DFT results

- Sb2SSeI2, 2D form, +1.5% equibiaxial in-plane strain: PBE+D3(BJ) mean electron mass 0.44 m_e
- ScGe2SbTe5 [No. 156]: DFT (LDA) (remark: doubtful: the gap is so narrow that the bands may be inverted) mean electron mass 0.43 m_e
- MgCdCu4Si2Se8 [No. 6], -1% isotropic strain within the (001) plane: DFT (PBEsol) mean electron mass 0.10 m_e
- Y4Sc3InN8 [No. 10]: DFT (PBEsol) (remark: doubtful) mean electron mass 0.22 m_e